Computed values

formula & space group & functional & valence spin splitting [meV] & valence spin splitting coefficient α [eV Å] & conduction spin splitting [meV] & conduction spin splitting coefficient α [eV Å] \\
\hline
Rb2TlBi & P21/m & r²SCAN with spin–orbit coupling & 0.00 & 0.00 & 0.00 & 0.00 \\
monoclinic AgF6Na5 & No. 12 & r²SCAN with spin–orbit coupling & 0.00 & 0.00 & 0.00 & 0.00 \\